Calculated properties

CsK2PdF6 [P21/c, No. 14] was studied in r²SCAN, where its site moments (Pd) equals 0.61 μB.

Ba2Pu3O8 [C2/m, No. 12] was studied in r²SCAN, where its nearest neighbours (Pu–O) equals 2.20 Å and its nearest neighbours (Ba–O) equals 2.64 Å.

AgAlCr4S8 [F-43m, No. 216] was studied in r²SCAN, where its magnetic moment equals 0.0 μB per atom.

WAlSi [Fdd2, No. 43] was studied in r²SCAN, where its mean Bader charge (W) equals -1.04 e, its mean Bader charge (Al) equals 1.92 e and its mean Bader charge (Si) equals -0.87 e.

CdScO(AsO4) [C2/c] was studied in r²SCAN, where its mean Bader basin volume (Cd) equals 15.8 Å³, its mean Bader basin volume (Sc) equals 8.4 Å³, its mean Bader basin volume (As) equals 7.7 Å³ and its mean Bader basin volume (O) equals 14.6 Å³.

Within HSE06, Ba8Fe8O21 [P1, No. 1] is found to have a theoretical least direct gap of 1.59 eV.

FrPbI2Br [P4/mmm, No. 123] was studied in r2SCAN shifted to the HSE06 gap+SOC, where its refractive index at long wavelengths equals 2.47, its electronic permittivity equals 6.08, its refractive index at 589 nm equals 2.74, its birefringence at long wavelengths equals 0.277, its birefringence at 589 nm equals 0.366 and its onset of direct absorption at 1 per μm equals 0.80 eV.

Ag2Zn9In [R-3m, No. 166] was studied in r²SCAN, where its bulk modulus equals 84 GPa.

Within r²SCAN, Pt3Ag [Cmmm] is found to have a unscreened plasma energy of free electrons of 7.12 eV, a least unscreened plasma energy over polarisations of 6.55 eV, a plasmonic quality −ε1/ε2 at 633 nm of 0.99, a sunlight absorbed by an opaque piece of 23 %, a daylight through a 10 nm film of 24 % and a width of hyperbolic range of 0.00 eV.

CaMg3Rh [P21/m, No. 11] was studied in r²SCAN, where its mean Bader basin volume (Ca) equals 15.3 Å³, its mean Bader basin volume (Mg) equals 17.1 Å³ and its mean Bader basin volume (Rh) equals 47.2 Å³.

Within HSE06, HfPdAu4 [C2/m, No. 12] is found to have a theoretical band gap of 0.0 eV.

Within r²SCAN, Ba2Pd6SnSb [C2/m] is found to have a shear modulus of 26.8 GPa, a Young's modulus of 71.0 GPa, a Poisson ratio of 0.33, a density of 7.97 g/cm³, a hydrostatic bulk modulus of 62.7 GPa and a universal anisotropy index of 0.68.

Within r2SCAN+rVV10, Sr5PoSe4 [I4/m, No. 87] is found to have a theoretical band gap of 2.4 eV.

Sc5Nb [Cmmm, No. 65] was studied in r²SCAN, where its elastic constant (C11) equals 81.6 GPa, its elastic constant (C12) equals 53.7 GPa, its elastic constant (C13) equals 56.8 GPa, its elastic constant (C22) equals 92.2 GPa, its elastic constant (C23) equals 51.9 GPa and its elastic constant (C33) equals 81.6 GPa.

Rb4ScPa3Te8 [R-3m] was studied in r2SCAN+rVV10, where its band centre from the valence band top (filled shells, Pa 5f) equals -0.75 eV, its electrons per atom (filled shells, Te 5s) equals 1.7, its band centre from the valence band top (filled shells, Te 5s) equals -11.54 eV, its electrons per atom (filled shells, Te 5p) equals 4.6 and its band centre from the valence band top (filled shells, Te 5p) equals -3.22 eV.

Within r2SCAN+rVV10, K2La2PaS6 [C2/m, No. 12] is found to have a hole mass (at 5° from a) of 28 m_e and a hole mass (along b) of 45 m_e.

ZnMnTe2 [P-4m2, No. 115] was studied in r2SCAN+rVV10, where its bulk over shear modulus equals 2.73, its longitudinal sound speed equals 3.62 km/s, its transverse sound speed equals 1.79 km/s, its mean sound speed equals 2.01 km/s, its Debye temperature equals 194 K and its minimum lattice thermal conductivity equals 0.42 W/(m K).

Within r²SCAN, rhodium trifluoride [Fd-3m, No. 227] is found to have a bulk over shear modulus of 1.58, a longitudinal sound speed of 4.84 km/s, a transverse sound speed of 2.83 km/s, a mean sound speed of 3.14 km/s, a Debye temperature of 364 K and a minimum lattice thermal conductivity of 0.89 W/(m K).

Within r²SCAN, V3WRu2 [P4/mmm, No. 123] (remark: metallic, and in good metals electrons carry most of the heat) is found to have an electronic thermal conductivity by Wiedemann Franz at 300 K of 12 W/(m K), a bulk over shear modulus of 2.31, a longitudinal sound speed of 6.17 km/s, a transverse sound speed of 3.23 km/s, a mean sound speed of 3.62 km/s, a Debye temperature of 450 K and a minimum lattice thermal conductivity of 1.2 W/(m K).

Within r²SCAN, RuSeS [P213, No. 198] is found to have a bulk modulus of 164 GPa.

NbCo4Al5 [P4/mmm] was studied in r²SCAN, where its volume equals 12 Å³ per atom.

Cu3InSe4 [I-42m, No. 121] was studied in r²SCAN, where its bulk modulus equals 69 GPa.

Ca2AuZn2P3 [P63/mmc, No. 194] was studied in HSE06, where its theoretical least direct gap equals 0.07 eV and its theoretical band gap with spin-orbit coupling equals 0.00 eV.

Within r²SCAN, Sr5Mg2In [Pbam] is found to have an electrons per atom (filled shells, In 5s) of 1.7, a band centre from the Fermi level (filled shells, In 5s) of -5.09 eV, an electrons per atom (filled shells, In 5p) of 3.6 and a band centre from the Fermi level (filled shells, In 5p) of -0.99 eV.